DFT results

[HSE06] zinc-blende indium monophosphide, vacancy–S defect pair (V_In–S_P), charge 0, spin 1, about Cs symmetry, nucleus: P with 4 In at 2.56 Å, 4.05 Å from the atom with the most spin, mean of 2 alike (remark: the ground state is unsure; the isotropic part lacks core polarization): isotropic ³¹P hyperfine coupling a = 14.9 MHz, axial ³¹P hyperfine coupling b (A∥ = a + 2b) = 8.03 MHz
[r²SCAN on HSE06 geometries] zinc-blende gallium monophosphide, Cr replacing Ga, charge -2, spin 5/2, about Td symmetry, nucleus: P with 4 Ga at 2.35 to 2.37 Å, 5.97 Å from the atom with the most spin, mean of 12 alike (remark: the isotropic part lacks core polarization): isotropic ³¹P hyperfine coupling a = 13.2 MHz, axial ³¹P hyperfine coupling b (A∥ = a + 2b) = 0.77 MHz